First-principles data

With r2SCAN+D3(BJ), we obtain for a sheet of Ga2SeS (space group R3m) (4 layers) (remark: doubtful) a VBM depth below vacuum of 6.03 eV.
Calculations on the neutral point defect Sn$_{\mathrm{Si}}$ in cubic ordered Sn$_{0.875}$Si$_{0.125}$ (space group P-43m) (32-atom simulation cell) with PBE yield a calculated occupied-unoccupied gap of 0.000 eV.
Calculations on trigonal Ga$_{3}$P$_{2}$Sb (space group P3m1) with MS2 yield a mean density of states in a window of roughly ±0.4 eV centred on E$_{F}$ of 0.034 states/eV per atom.
Calculations on a (110)-oriented surface of B1 lead sulfide (slab thickness = 10.6 Å) with PBE yield a VBM depth below vacuum of 4.35 eV. In the lab, PbS (Fm-3m) shows an ionisation energy of 5 eV (photoemission threshold).
With r2SCAN, we obtain for a (110)-oriented surface of cubic tantalum (space group Im-3m) (slab thickness = 13.9 Å) a work function of 4.82 eV. In the lab, it shows a work function of 4.8 eV (single crystal, (110) face, linear temperature fit extrapolated to 0 K, thermionic emission).
Calculations on rhombohedral Li$_{2}$ZrMoO$_{6}$ (space group R3) with PBE0@PBE yield a calculated band gap of 5.16 eV.
With PBEsol, we obtain for trigonal TaNbC (space group P3m1) a V/N of 13.7 Å³/atom.
With r2SCAN, we obtain for the neutral point defect v$_{\mathrm{Ta}}$ in alpha-tantalum hemicarbide (space group P-3m1) (biaxial ε$_{∥}$ = -1.5% on (0001), 27 atoms/cell) a mean density of states in a window of roughly ±0.4 eV centred on E$_{F}$ of 0.333 states/eV per atom.
With PBEsol, we obtain for orthorhombic YP$_{2}$ (space group Pnma) a V/N of 18.3 Å³/atom.
With PBEsol, we obtain for a (111) film of SrBi3 (about 12 Å thick, with Tl for the outermost Bi) a mean nearest-neighbour distance of 3.364 Å, a geometric thickness (center to center of the outermost atoms) of 8.793 Å and a nearest-neighbor distance between a substituted site and the rest of the film of 3.335 Å.
With r2SCAN, we obtain for a (0001)-oriented surface of rhombohedral Ta$_{2}$MoCo$_{9}$ (space group R-3m) (slab thickness = 6.1 Å) a work function of 5.04 eV.
Calculations on the (11-20) surface of LaCoO3 (space group R-3c) (5.4 Å film) with r2SCAN yield a CBM depth below vacuum of 4.44 eV.
Calculations on a (11-20)-oriented surface of wurtzite gallium arsenide (slab thickness = 8.0 Å) with PBE+D4 yield a CBM depth below vacuum of 3.60 eV. Experiment gives GaAs (F-43m) an electron affinity of 4.07 eV (p-type).
With SCAN, we obtain for a (010)-oriented surface of monoclinic Al$_{6}$P$_{2}$As$_{3}$Sb (space group Cm) (slab thickness = 18.2 Å) (remark: doubtful: it includes the strain energy of another functional's geometry) a surface formation energy of 0.80 J/m2.
With r2SCAN, we obtain for the point defect B$_{\mathrm{N}}$ (site 1 of 3) in hexagonal Hf$_{5}$ZrN$_{6}$ (space group P-6m2) (16.7% B doping) a unit-cell parameter a of 3.176 Å, a lattice parameter c of 16.48 Å, an average distance from the impurity site to the 6 nearest atoms of 2.312 Å and a lattice volume change on a per-atom basis of 3.424 %.
Calculations on WMoSe2S2 (space group P3m1) with LDA+SOC yield a V/N of 18.2 Å³/atom.
With PBE+D3(BJ), we obtain for a sheet of WMoSe4 (space group Pmmn) (3 layers) a VBM depth below vacuum of 4.91 eV.
Calculations on a (100)-oriented surface of tetragonal Ta$_{2}$Ga$_{3}$ (space group P4/m) (slab thickness = 9.5 Å) with PET-MAD-S 1.6 (machine-learned potential) yield a surface formation energy of 1.99 J/m2.
With LDA, we obtain for CsRbScTlCl6 (space group F-43m) a V/N of 30.6 Å³/atom.
With WC, we obtain for tetragonal ordered Mg$_{0.5}$Cd$_{0.5}$SiAs$_{2}$ (space group I-4) a longitudinal sound speed in the polycrystalline material of 4.922 km/s, a speed of sound (shear waves, polycrystal) of 2.617 km/s and a Θ$_{D}$ (elastic) of 301.8 K.
Calculations on the (11-20) surface of NaInS2 (space group R-3m) (3.8 Å film) with PBE (remark: doubtful: it includes the strain energy of another functional's geometry) yield a surface formation energy of 0.28 J/m2.
Calculations on the (100) surface of LiBeAs (space group P4/nmm) (9.4 Å film) with PBEsol (remark: doubtful: it includes the strain energy of another functional's geometry) yield a surface formation energy of 0.71 J/m2.
With PBE, we obtain for hexagonal Mg$_{6}$Se$_{2}$STe$_{3}$ (space group P-62m) an incompressibility of 54 GPa.
Calculations on a two-dimensional (2D) nanosheet of monoclinic ordered GeS$_{0.5}$Se$_{0.5}$ (space group P2$_{1}$/m) (3 ML) with LDA yield a CBM depth below vacuum of 3.90 eV.